crystal	system	functional	remark	thermochemical onset at 0 K [eV]
SiCl₃⁻ + SiH₃ channel of dissociative attachment to Si(SiH₃)Cl₃ in the gas phase	-	r2SCAN-D4//ωB97X-D3(BJ)	not checked against measurements	0.34
gas-phase dissociative ionization e⁻ + Ru(PhEt)(C4H6) → Ru(PhEt) + 1,3-C4H6⁺ + 2 e⁻	PhEt: ethylbenzene, ligand: butadiene	ωB97M-V//ωB97X-D3(BJ)	not checked against measurements	12.20
gas-phase dissociative electron attachment e⁻ + RhCp(thf) → RhCp⁻ + THF	thf: tetrahydrofuran	r2SCAN-D4//ωB97X-D3(BJ)	not checked against measurements	0.12
gas-phase dissociative ionization e⁻ + GeMeEt → GeMe + C2H5⁺ + 2 e⁻	-	r2SCAN-D4//ωB97X-D3(BJ)	not checked against measurements	10.62
dissociative electron attachment to gas-phase TiOF yielding F⁻ and TiO	-	PBE0-D3(BJ)//ωB97X-D3(BJ)	not checked against measurements	2.46
GeCl(NH₂)⁻ + NH₂ channel of dissociative attachment to GeCl(NH₂)₂ in the gas phase	-	PBE0-D3(BJ)//ωB97X-D3(BJ)	not checked against measurements	0.90
the gas-phase dissociative electron attachment e⁻ + MnCl(CO)2 → MnCl(CO)⁻ + CO	-	B2GP-PLYP-D3(BJ)//ωB97X-D3(BJ)	not checked against measurements; spin-contaminated	-0.37
gas-phase dissociative electron attachment e⁻ + AlCl2(NMe2) → AlCl2⁻ + NMe2	-	PBE0-D3(BJ)//ωB97X-D3(BJ)	not checked against measurements	1.55
dipolar dissociation (DD) channel e⁻ + NbF₂Cl → F⁻ + [NbFCl]⁺ + e⁻ (gas phase)	-	ωB97M-V//ωB97X-D3(BJ)	not checked against measurements	10.56
gas-phase reaction of Sb(SiH₃) with a free electron to produce Sb and the SiH₃⁻ anion	-	PBE0-D3(BJ)//ωB97X-D3(BJ)	not checked against measurements	0.92
the gas-phase dissociative ionization e⁻ + SnCl3(OMe) → SnCl3⁺ + OCH3 + 2 e⁻	-	PBE0-D3(BJ)//ωB97X-D3(BJ)	not checked against measurements	11.52
gas-phase electron-impact dissociative ionization SF₆ + e⁻ → F⁺ + SF₅ + 2e⁻	-	PBE0-D3(BJ)//ωB97X-D3(BJ)	not checked against measurements	21.59
gas-phase reaction of Sr(OH) with a free electron to produce Sr and the OH⁻ anion	-	B2GP-PLYP-D3(BJ)//ωB97X-D3(BJ)	not checked against measurements	2.32
ion-pair process e⁻ + AlCl₂(PH₃) → [AlCl₂]⁻ + [PH₃]⁺ + e⁻ (gas phase)	-	r2SCAN-D4//ωB97X-D3(BJ)	not checked against measurements	8.18
gas-phase dissociative ionization e⁻ + AsHMe2 → AsHMe⁺ + CH3 + 2 e⁻	-	ωB97M-V//ωB97X-D3(BJ)	not checked against measurements	11.13
gas-phase dissociative electron attachment e⁻ + TeH(NMe2) → TeH + NMe2⁻	-	ωB97M-V//ωB97X-D3(BJ)	not checked against measurements	1.15
electron-induced cleavage of a free Mn(CO)₄ molecule into neutral Mn(CO)₃, the CO⁺ fragment ion and 2 outgoing electrons	-	r2SCAN-D4//ωB97X-D3(BJ)	not checked against measurements; the double hybrid and the other functionals disagree; a ground state's spin is unsure	15.50
gas-phase dissociative electron attachment e⁻ + SnMeF → SnMe⁻ + F	-	ωB97M-V//ωB97X-D3(BJ)	not checked against measurements	4.26
the gas-phase ion-pair formation e⁻ + CH2BrI → CH2I⁺ + Br⁻ + e⁻	-	r2SCAN-D4//ωB97X-D3(BJ)	not checked against measurements	7.81
gas-phase dissociative electron attachment e⁻ + AuMe(NH3) → AuMe⁻ + NH3	-	ωB97M-V//ωB97X-D3(BJ)	not checked against measurements	0.70
gas-phase dissociative ionization e⁻ + GaCl(NEtMe) → GaCl + NEtMe⁺ (rearranged) + 2 e⁻	-	r2SCAN-D4//ωB97X-D3(BJ)	not checked against measurements	6.21
dissociative electron ionisation of an isolated Si(NCO)₃ molecule into Si(NCO)₂⁺, neutral NCO and 2 outgoing electrons	-	r2SCAN-D4//ωB97X-D3(BJ)	not checked against measurements	12.31
gas-phase dissociative electron attachment e⁻ + Zr(SiMe3)Cl3 → ZrCl3 + SiMe3⁻	-	PBE0-D3(BJ)//ωB97X-D3(BJ)	not checked against measurements	1.66
gas-phase dissociative electron attachment e⁻ + BMe2(OSiMe3) → BMe2 + OSiMe3⁻	-	PBE0-D3(BJ)//ωB97X-D3(BJ)	not checked against measurements	3.47